DFT results

When SnTiO₄ (110) [I4₁md] is calculated with r2SCAN+rVV10, the surface energy is 1.36 J/m². When VHfO₄ [P2/c] is calculated with r2SCAN+U with the gap of HSE06, with independent particles, the thin-film extinction coefficient (k) at λ = 365 nm is 0.03 and the film n at 365 nm is 2.46.